Computed values

At the RPBE//r2SCAN+rVV10 level, the reaction P(SiH3)3(g) → P(SiH3)2* + SiH3* (dissociative adsorption) at the two atoms of one dimer (bare Ge and bare Ge) on H-terminated Ge(001)-(2×1) except at the reaction site (in-plane supercell area 2.56 nm²) (remark: r2SCAN+rVV10 missed its lab check on barriers) shows an activation barrier (from the adsorbed state) of 0.43 eV, a transition-state energy (relative to the separated reactants) of 0.33 eV and a reverse barrier of 1.04 eV.